Computed values

formula, symmetry, case, theory, remark, density of electronic states g(E) within roughly 0.2 eV on either side of the Fermi level [states/eV per atom]
Si, -, "(001) film, about 10 Å thick", DFT (LDA), doubtful, 0.381
CrSi4W, C2/m, -, DFT (r2SCAN), -, 0.086
Sr2CuO4, -, "(001) film, about 12 Å thick (on the ordered crystal's own axes)", DFT (r2SCAN), doubtful, 0.395
Al2CuTi (1 1 0) surface, P4/mmm, 8.1-Å-thick slab, DFT-PBEsol, -, 0.582